| compound | space group | case | method | remark | result |
|---|---|---|---|---|---|
| high-pressure clinoenstatite (MgSiO3) | C2/c | Sb substituting for Si, 1 in 12 | LAK | - | net spin moment of the cell 1 μB; largest spin moment on one atom 0.235 μB |
| 2H-MoSe2 | - | substitutional Ru on the Mo site, 1 in 8 | LDA | doubtful: the moment doesn't fit the electron count, so bands are partly filled on this k-mesh | net spin moment of the cell 0.501 μB; largest spin moment on one atom 0.200 μB |
| Fe2AlGe | P4/mmm, No. 123 | substitutional Zn on the Fe site, 1 in 16 | r2SCAN | doubtful: two programs disagree under PBEsol | net spin moment of the cell 1.254 μB |
| HP2-SiS2 | - | substitutional Na on the Si site (site 3 of 3), 1 in 12 | r2SCAN | - | net spin moment of the cell 1 μB; largest spin moment on one atom 0.272 μB |
| fergusonite LuNbO4 | C2/c | Mn substituting for Nb, 1 in 4 | r2SCAN | - | net spin moment of the cell 2 μB; largest spin moment on one atom 1.617 μB |
| Cs2PdF4 | P4/mmm | Sr substituting for Cs, 1 in 8 | r2SCAN | - | net spin moment of the cell 0.999 μB; largest spin moment on one atom 0.205 μB |
| MgSnO2 | Fmm2, No. 42 | neutral Sn vacancy (site 2 of 2), 36-atom cell | r2SCAN | - | net spin moment of the cell 2 μB; largest spin moment on one atom 0.115 μB |
| Cs2InCl5 | P4/mmm, No. 123 | substitutional Se on the Cl site (6-fold site), 1 in 20 | r2SCAN+D3(BJ) | - | net spin moment of the cell 1 μB; largest spin moment on one atom 0.603 μB |
| RbNbAsO5Cl | P4/nmm, No. 129 | neutral O vacancy (1-fold site), 36-atom cell | PBEsol | - | net spin moment of the cell 2 μB; largest spin moment on one atom 0.977 μB |
| delafossite CuAlO2 | R-3m, No. 166 | substitutional Bi on the Cu site, 1 in 13 | PBEsol | - | net spin moment of the cell 2 μB |
| SiO2 | P1, No. 1 | substitutional Nb on the Si site (site 2 of 4), 1 in 16 | optB88-vdW | - | net spin moment of the cell 1 μB; largest spin moment on one atom 0.668 μB |
| CsVP2S7 | C2, No. 5 | neutral S vacancy (site 4 of 4), 33-atom cell | PBEsol | - | net spin moment of the cell 6 μB; largest spin moment on one atom 1.646 μB |
| BaMnAs2O8 | C2/m, No. 12 | neutral As vacancy, 36-atom cell | r2SCAN | not the ground state | net spin moment of the cell 8 μB; largest spin moment on one atom 2.791 μB |
| Al4TiGeO10 | Amm2, No. 38 | neutral Al vacancy (site 2 of 2), 48-atom cell | PBEsol | - | net spin moment of the cell 3 μB; largest spin moment on one atom 0.547 μB |
| InFeF3 | Pm-3m, No. 221 | substitutional Cr on the Fe site, 1 in 7 | HSE06 | - | net spin moment of the cell 27.7 μB; largest spin moment on one atom 3.627 μB |
| pyrite-type MgO2 | - | substitutional Rh on the Mg site, 1 in 8 | r2SCAN | - | net spin moment of the cell 1 μB; largest spin moment on one atom 0.712 μB |